Computed values

compound & symmetry & system & method & remark & result & experiment \\
\hline
AgGaSTe & I2$_{1}$2$_{1}$2$_{1}$ & - & GW (G0W0@PBEsol) & - & calculated E$_{g}$ (direct) 1.329 eV & - \\
Au2AsPO8 & C2 & - & vdW-DF2 & doubtful: it relaxed to a cell whose proportions differ from the given one's by over 8% & calculated band-gap energy 1.56 eV & - \\
CrCo$_{2}$Al & I4/mmm & - & DFT (LDA) & - & DOS within ~0.4 eV of E$_{F}$ 1.055 states/eV per atom; spin polarization P close to the Fermi level 75.58 %; largest single-site spin moment (m$_{max}$) 1.444 μ_B & - \\
chalcopyrite magnesium silicon diphosphide & - & P = 0.5 GPa & PBEsol+D3(BJ) & - & calculated band-gap energy 0.99 eV & MgSiP2 (chalcopyrite, I-42d) at ambient pressure: band gap 2.03 eV \\
NbMoS4 & Amm2 & - & DFT (LDA) & - & calculated band-gap energy 0.00 eV & - \\
AuAg$_{4}$Sn & C2/m & - & PET-OMat-S (machine-learned potential) & - & lowest optical phonon frequency at Γ (imaginary shown as negative) 48.26 cm-1 & - \\
TiAl3-type TaPd$_{3}$ & - & +3.6% [100] uniaxial strain & DFT-r2SCAN & - & DOS within ~0.2 eV of E$_{F}$ 0.355 states/eV per atom; mean Fermi velocity ⟨v$_{F}$⟩ 5.429 10⁵ m/s; E$_{strain}$ 9.468 meV/atom; stress along the uniaxial loading direction (positive for tension) 5.593 GPa & - \\
Ta$_{3}$NbAs$_{4}$ & C2 & - & DFT-r2SCAN & - & heat of formation -0.67 eV/atom & - \\